r2SCAN gives InPS3Se (P1) a bulk elastic modulus of 22 GPa.

PBEsol gives VAu₄ (C2/m, monoclinic) (ε_biax = +1% in the (100) plane) a theoretical band gap of 0.0 eV.

SG4 predicts that LaZrN₂ (R-3m, rhombohedral) (under biaxial strain of +2.25% in the (0001) plane, other dimensions fixed) has a theoretical band gap of 0.0 eV.

r2SCAN gives InAlSe2 (Cm) a unit cell dimension a of 6.345 Å, a lattice parameter b of 12.49 Å, a c-axis length of 6.396 Å, a D_calc of 4.501 g/cm³, a mean nearest-neighbour (NN) spacing of 2.542 Å and a β angle of the conventional unit cell of 119.2 deg.

rev-vdW-DF2 predicts that Zr2SSe3 (Pm) has a heat of formation of -1.5 eV/atom.

WC gives AlSb₂GaN₄ (I-4, tetragonal) (remark: doubtful: it includes the strain energy of another functional's geometry) a heat of formation of 0.1 eV/atom.

PET-MAD-S 1.6 (machine-learned potential) predicts that Ru6Al5Ge (Cmmm) has a lowest optical-branch frequency at the BZ center (negative for an imaginary mode) of 131.1 1/cm.

PBEsol predicts that Lu2C2N4O (C2/c) (-0.5% biaxial strain in the (001) plane) has a volume per atom of 11 A^3/atom.

PBEsol predicts that W3Co2Al3 (P-62m) has a volume per atom of 14 A^3/atom.

r2SCAN gives BaInCuS₃ (Cmcm, orthorhombic) a theoretical minimum vertical band gap of 0.704 eV.

LDA predicts that CaSnS₂ (Fd-3m, cubic) (remark: doubtful: it includes the strain energy of another functional's geometry) has an energy difference ΔE with respect to the P4/mmm ordered configuration of 50.28 meV/atom.

SG4 gives AgLiAl₂Te₄ (I-4, tetragonal) a hole effective mass m_h* harmonically averaged over directions of 0.370 m0.

PBEsol gives CsBe4As3 (P4/mmm) a Voigt–Reuss–Hill shear modulus of 36.28 GPa, an aggregate Young's modulus Y (VRH) of 87.47 GPa, a c11 of 132.9 GPa, a c12 of 7.23 GPa and a c13 of 24.08 GPa.

PBEsol gives Rb2ScSbS4 (P2/m) a Debye temperature Θ_D from the average sound velocity of 308.0 K.

HSE06 gives carbon dioxide (P4₂/mnm, tetragonal) (at 6 gigapascals) a theoretical minimum vertical band gap of 9.114 eV.

HSE03 predicts that Cs2AuH5 (I4mm) has a theoretical band gap of 2.1 eV.

GAM gives Li₂HSbS₄ (P1, triclinic) a theoretical band gap of 2.3 eV.

LDA gives Ti₆MoFe (I4/mmm, tetragonal) (+1.5% [001] uniaxial strain) a near-Fermi-level density of states (DOS, window half-width ≈ 0.2 eV) of 1.427 states/eV per atom.

PBEsol gives Na₂AuCoO₄ (Pm, monoclinic) (ε_biax = -1% in the (100) plane) a magnetization M of 0.0 μB/atom.

LDA gives Ti2Co2Cu2GaAl (P-4m2) a near-Fermi-level density of states (DOS, window half-width ≈ 0.2 eV) of 0.900 states/eV per atom.

PBEsol gives In2B4PSb5 (P3m1) a near-Fermi-level density of states (DOS, window half-width ≈ 0.4 eV) of 0.338 states/eV per atom.

SCAN gives CdAu₂Ga (P6₃/mmc, hexagonal) a near-Fermi-level density of states (DOS, window half-width ≈ 0.2 eV) of 0.191 states/eV per atom.

PET-OMat-S (machine-learned potential) gives ScPd₅Ge₂ (Immm, orthorhombic) a heat of formation of -0.6 eV/atom.

rMS-RPBEl gives Ru₄Al₅Ge (Cmmm, orthorhombic) a heat of formation of -0.7 eV/atom.